| Compound | Symmetry | System | Theory | Remark | Result |
|---|---|---|---|---|---|
| MnC6N6H8O2 | C2/m | - | r2SCAN+rVV10 | - | cell parameter a 12.06 Å; b lattice parameter 7.484 Å; cell parameter along the c axis 6.429 Å |
| Sn2AgLa2 | P4/mbm | - | HSE06 | - | calculated band gap 0.00 eV |
| Ca3Mg3In2Ga | P-62m | (10-10) surface, 13.7 Å film | HSE12 | doubtful | electronic density of states near the Fermi level (within about 0.2 eV) 0.399 states/eV per atom |
| zirconium digermanide | P6222 | - | PBEsol | - | heat of formation -0.63 eV atom⁻¹ |
| WV | - | slab model of the (100) surface, approximately 8 Å thick | PBEsol | - | net magnetic moment μ 0.32 Bohr magnetons per atom |
| GeSi5C5Sn | Pm | bismuth substituting for tin, 1 out of 4 | SG4 | - | electronic density of states near the Fermi level (within about 0.4 eV) 0.117 states/eV per atom |
| W6PtNi | P4/mmm | Fe substituting for Ni, 1 in 4 | BEEF-vdW | doubtful: it includes the strain energy of another functional's geometry | substitution energy E_sub 0.55 eV |
| In4Pd2YLa | Amm2 | - | r2SCAN | - | cell parameter a 7.484 Å; b lattice parameter 4.592 Å; cell parameter along the c axis 10.68 Å; crystal density 8.141 g/cc; mean nearest-neighbour distance 2.842 Å; minimum nearest-neighbour distance 2.767 Å |
| Rh3Ti2Mg | P4/mmm | - | HSE03 | - | electronic density of states near the Fermi level (within about 0.4 eV) 0.584 states/eV per atom |
| TaHf2SSe5 | Cm | - | PET-OMat-S (machine-learned potential) | doubtful: it includes the strain energy of another functional's geometry | heat of formation -1.17 eV atom⁻¹ |
| barium fluorozirconate | Cmme | (110) surface, film thickness 15.8 Å | HSE06 | - | electron affinity (EA) 1.30 eV |
| TaSeS | Pm | - | mTASK | doubtful: the cells may differ in a second way, such as a distortion that only some of them made, so their differences needn't come from the stated change | electronic density of states near the Fermi level (within about 0.4 eV) 0.449 states/eV per atom |
| Ru7Lu4Ge6 | Im-3m | neutral lutetium-site vacancy, 34 atoms/cell | PBEsol | - | electronic density of states near the Fermi level (within about 0.4 eV) 0.802 states/eV per atom |
| Al2CuPd2Y3Mg | Amm2 | (010) surface, film thickness 12.3 Å | PET-MAD-S 1.6 (machine-learned potential) | - | surface energy 1.53 J/m^2 |
| V3TiO6 | R3 | - | r2SCAN | - | atomic volume 10.2 Å³/atom |
| MoCs2OBr5 | I4mm | (100) surface, film thickness 7.5 Å | HISS | - | maximum local spin moment 0.505 μB |
| MnSe2O5 | C2/c | neutral selenium interstitial, 32 atoms/cell | PBEsol | - | total magnetization of the cell 20 μB; maximum local spin moment 4.207 μB |
| Cu2AgMg3 | P4/mmm | (110) surface, film thickness 8.8 Å | r2SCAN | - | work function Φ 3.84 eV |
| CdZnCs4Sb2H2 | Pm | - | HSE06 | - | calculated band gap 1.96 eV |
| Ta4CN | C2/m | neutral nitrogen on the carbon site, 36-site supercell, all Δμ = 0 relative to the elemental phases | PET-OMat-S (machine-learned potential) | - | E_form -0.54 eV |
| Al2GaZnMg | I4mm | lead substituting for magnesium, 1 out of 5 | r2SCAN | - | substitution energy E_sub 0.74 eV |
| hexagonal trisodium phosphide | P63/mmc | (10-10) surface, film thickness 8.5 Å | LDA | - | work function Φ 3.17 eV |
| EuGaGe | P63/mmc | neutral Ga vacancy, 36-atom cell, from the pure elements | r2SCAN | - | E_form 0.95 eV |
| Sn4AuPt2 | - | slab model of the (0001) surface, around 9 Å in thickness, indices relative to the ordered structure's axes, outermost Sn exchanged for Si | WC | - | work function Φ 4.83 eV |